Computed values

When the reaction Ir(CH2CHCHCH2)(Cp)* + O* → Ir(CH2CHCHCH2)* + cyclo[CH(O)CHCHCHCH]* on Ir(100) is calculated with r2SCAN+rVV10//rev-vdW-DF2 (remark: the same calculation in rev-vdW-DF2 missed its lab check; the path may rise further; only an estimate, as no saddle converged), the activation barrier with respect to the separately adsorbed reactants is 0.32 eV.
We ran optB88-vdW//rev-vdW-DF2 on the surface reaction ZrF4* + AlCl3* → AlCl3F* + ZrF3* on an Al-terminated (110) slab of D0_23 ZrAl3 (remark: the same calculation in rev-vdW-DF2 missed its lab check) and found that its activation barrier with respect to the separately adsorbed reactants is 1.25 eV.
When the reaction Ru(dmbd)(CO)3* + O* → Ru(dmbd)(CO)2* + CO2* on Ru(10-15) (dmbd: 2,3-dimethylbutadiene) is calculated with r2SCAN+rVV10//rev-vdW-DF2 (remark: the same calculation in rev-vdW-DF2 missed its lab check; the barrier may be far too high, as the path may not begin at the reactant's lowest pose; only an estimate, as no saddle converged), the activation barrier with respect to the separately adsorbed reactants is 1.55 eV.
When the surface step H2* + F* → HF* + H* on Si-terminated HfSi(210) (axes b < c < a) is calculated with r2SCAN+rVV10//rev-vdW-DF2 (remark: the same calculation in rev-vdW-DF2 missed its lab check), the activation barrier with respect to the separately adsorbed reactants is 1.67 eV.
When the reaction MoO2(acac)2* + H* → MoO2(acac)* + Hacac* on Mo(321) precovered with 7.8 H per nm² (1.67 nm² cell, Hacac: acetylacetone (enol), acac: acetylacetonate) is calculated with RPBE//rev-vdW-DF2 (remark: the barrier may be far too high, as the path may not begin at the reactant's lowest pose; DFT didn't follow the whole path), the activation barrier with respect to the separately adsorbed reactants is 1.14 eV.
We ran rev-vdW-DF2 on the conversion of adsorbed CHCHCHCHCC and adsorbed oxygen into adsorbed CCHCHCHCC and adsorbed OH on Rh(100) (remark: this method missed its lab check) and found that its activation barrier with respect to the separately adsorbed reactants is 0.90 eV.
We ran rev-vdW-DF2 on the reaction NiCl* + H* → Ni* + HCl* on Ni/Si-terminated NiSi(010) (axes b < a < c) (remark: this method missed its lab check; the surface itself rearranges) and found that its activation barrier with respect to the separately adsorbed reactants is 1.54 eV.
When the reaction Ti(N(CH3)2)2Cl2* + H* → Ti(N(CH3)2)Cl2* + HN(CH3)2* on Si-terminated C49-TiSi2(021) (axes a < c < b) is calculated with rev-vdW-DF2 (remark: this method missed its lab check), the activation barrier with respect to the separately adsorbed reactants is 1.79 eV.